Calculated properties

compound; system; theory; remark; result
Pd at the coincidence interface of Cu(111) with Ti(0001); one solute atom per 0.66 nm², matched at 4:3 surface cells, rotated by 30°, Ti strained by -0.6% and -0.6%; RPBE; "the same calculation in r2SCAN missed its lab check; an idealized interface, with no sites tried inside the Ti; the conductor would break within itself first"; Rice-Wang strengthening energy per solute atom (positive = strengthening, negative = embrittling), solute remaining on the Ti surface -0.43 eV
Cl substituting for Ni at the coincidence interface of Si-terminated NiSi2(111) with Ta-terminated WC-type TaN(0001); 0.88 nm² of interface per solute atom, surface cell ratio 7:12, relative rotation 10.9°, residual TaN strain -1% / -1%; DFT-PBEsol; "the same calculation in r2SCAN missed its lab check; an idealized interface, with no sites tried inside the TaN; the conductor would break within itself first"; Rice-Wang change in work of separation per solute atom, solute on the TaN fracture surface (negative if embrittling) -3.88 eV
Ru substitution for Si at the (011) TB in MnP-type NiSi; 1 solute atom per 0.66 nm²; RPBE; "not checked against measurements; may depend strongly on the coverage"; Rice-Wang strengthening energy per solute atom (positive = strengthening, negative = embrittling), solute in its most stable site on either fracture surface -0.43 eV
Zn on the Cu sublattice at the coincidence-matched interface of Al-terminated θ-CuAl2(001) and bilayer graphene; one solute atom in 1.08 nm², cells matched 3:20 at the surfaces, in-plane twist 15°, graphene strains 3.5% and -0.4%; r²SCAN+rVV10; "the same calculation in r2SCAN missed its lab check; an idealized interface, with no sites tried inside the graphene"; "Rice-Wang change in work of separation per solute atom, solute on the CuAl2 fracture surface (negative if embrittling) 0.03 eV; solute-induced change in the work of separation per unit area, with the solute left on the CuAl2 fracture surface 0.00 J/m2"
O-doped Σ9 (221)[1-10] symmetric tilt grain boundary in bcc W; 1 solute atom per 0.90 nm²; RPBE; only its sign in r2SCAN was checked against measurements; Rice-Wang strengthening energy per solute atom (positive = strengthening, negative = embrittling), solute in its most stable site on either fracture surface -2.01 eV
Y at the coincidence interface of Cu(111) with Ta-terminated trigonal Ta2N(0001); one solute atom per 0.72 nm², matched at 13:9 surface cells, rotated by 13.9°, Ta2N strained by -1.2% and -1.2%; RPBE; "the same calculation in r2SCAN missed its lab check; an idealized interface, with no sites tried inside the Ta2N; the conductor would break within itself first"; Rice-Wang strengthening energy per solute atom (positive = strengthening, negative = embrittling), solute remaining on the Cu surface -0.62 eV
P segregated at the Σ9 (114)[1-10] symmetric tilt grain boundary in fcc Cu; 1 solute atom per 1.08 nm²; DFT-PBEsol; "only its sign in r2SCAN was checked against measurements; the fracture surfaces are metastable"; Rice-Wang change in work of separation per solute atom, solute left in its as-cleaved position (negative if embrittling) -0.49 eV
interstitial B at the metastable form of the Σ5 (310)[001] symmetric tilt grain boundary in θ-CuAl2; 1 solute atom per 0.91 nm²; DFT-r2SCAN; "not checked against measurements; on the faces it's nearly two separate defects; the fracture surfaces are metastable"; "Rice-Wang strengthening energy per solute atom (positive = strengthening, negative = embrittling), solute in its most stable site on either fracture surface -0.02 eV; change in work of separation per area, solute in the most favourable surface site on either side of the fracture 0.00 J/m2; solute segregation energy to the free surface of CuAl2, interstitial bulk reference, most favourable site on either fracture surface (negative favours segregation) -0.79 eV"
Si at the coincidence interface of Ir(111) with bcc Ta(110); one solute atom per 0.77 nm², matched at 6:5 surface cells, rotated by 19.5°, Ta strained by 0.8% and -1.3%; DFT-r2SCAN; "this method missed its lab check; an idealized interface, with no sites tried inside the Ta; the conductor would break within itself first"; "Rice-Wang strengthening energy per solute atom (positive = strengthening, negative = embrittling), solute remaining on the Ir surface -0.67 eV; change in ideal work of separation per area, solute remaining on the Ir surface -0.14 J/m2"
Ni at the coherent interface of Rh(111) with Ru(0001); one solute atom per 0.75 nm², matched at 1:1 surface cells, rotated by 0°, Ru strained by -0.6% and -0.6%; RPBE; "the same calculation in r2SCAN missed its lab check; an idealized interface, with no sites tried inside the Ru; the conductor would break within itself first"; Rice-Wang strengthening energy per solute atom (positive = strengthening, negative = embrittling), solute remaining on the Rh surface -0.06 eV
fcc Al Σ13 (510)[001] symmetric tilt grain boundary containing Si; 1 solute atom per 1.22 nm²; RPBE; only its sign in r2SCAN was checked against measurements; Rice-Wang strengthening energy per solute atom (positive = strengthening, negative = embrittling), solute in its most stable site on either fracture surface -0.08 eV
Ar at the Σ19 symmetric tilt grain boundary of bcc Mo with boundary plane (116) and tilt axis [1-10]; 1 solute atom per 0.61 nm²; DFT-PBEsol; only its sign in r2SCAN was checked against measurements; Rice-Wang strengthening energy per solute atom (positive = strengthening, negative = embrittling), solute in its most stable site on either fracture surface -5.45 eV
Ti_Al substitutional defect in the Σ11(113)[1-10] STGB of AuCu3-type Al3Sc; 1 solute atom per 1.11 nm²; DFT-PBEsol; not checked against measurements; Rice-Wang change in work of separation per solute atom, solute left in its as-cleaved position (negative if embrittling) 1.42 eV
Mg at the Mo/TaN coincidence phase boundary, (110) plane of Mo against the Ta-terminated (0001) plane of WC-type TaN; 1.05 nm² of interface per solute atom, surface cell ratio 15:14, relative rotation 0.4°, residual TaN strain 1.4% / -0.7%; DFT-r2SCAN; "this method missed its lab check; an idealized interface, with no sites tried inside the TaN; the host has moments that may be an artifact"; "Rice-Wang change in work of separation per solute atom, solute on the TaN fracture surface (negative if embrittling) -1.53 eV; solute-induced change in the work of separation per unit area, with the solute left on the TaN fracture surface -0.23 J/m2"
niobium solute at the Σ11[1-10](113) symmetrical tilt grain boundary in face-centered cubic iridium; 1 solute atom per 0.86 nm²; DFT-PBEsol; only its sign in r2SCAN was checked against measurements; Rice-Wang change in work of separation per solute atom, solute left in its as-cleaved position (negative if embrittling) 0.37 eV
Ru substituting for Al at the coincidence interface of NiAl(110) with Ru(0001); one solute atom per 0.93 nm², matched at 8:15 surface cells, rotated by 30°, Ru strained by -0.2% and -2.2%; RPBE; "the same calculation in r2SCAN missed its lab check; an idealized interface, with no sites tried inside the Ru; the conductor would break within itself first"; Rice-Wang change in work of separation per solute atom, solute on the NiAl fracture surface (negative if embrittling) 0.18 eV